{"compound": "GaN", "system": "vacancy–Cd defect pair (Vac_Ga–Cd_Ga), N↑ − N↓ equivalent to 1 μB at q = +1 and 0 μB at q = 0", "method": "r²SCAN", "remark": "the same atoms are lower as another defect; this method missed its lab check", "(0/+) level relative to the valence band maximum [eV]": 0.58, "(0/+) level's depth below the conduction band minimum [eV]": 1.78}
{"compound": "monoclinic HfO2", "space_group": "P21/c", "system": "Sc on Hf's site next to a vacancy of O, on the O site with 4 Hf neighbours at a mean 2.20 Å, net spin 0 μB at charge -1 and 1 μB at charge -2", "method": "HSE", "remark": "the pair isn't bound at some charges", "(2-/-) level relative to the valence band maximum [eV]": 5.59, "(2-/-) level's depth below the conduction band minimum [eV]": 0.13}